DFT results

compound; case; functional; remark; result
an isolated pair of neutral Zn and I atoms; lowest electronic state found, spin-unrestricted; scalar-relativistic Hartree-Fock; unlike r2SCAN's; net number of unpaired spins (0.4 Å apart) 3
F-modified (100) Si (2×1 reconstruction, starting termination of one Cl per dimer atom, 5.1 F-for-Cl substitutions per nm²); recoil ejection of SiF from the surface, whole SiF group kicked along the outward surface normal, 3 Si–Si bonds to the surface, group's Si atom 1.93 Å below the topmost atom, 1.18 nm² cell, 0 K; r²SCAN molecular dynamics; not checked against measurements; "outward kinetic energy left to the SiF once it has escaped (estimated after a recoil of 8.482 eV) 0.42 eV; outward kinetic energy left to the SiF once it has escaped (estimated after a recoil of 9.13 eV) 1.15 eV"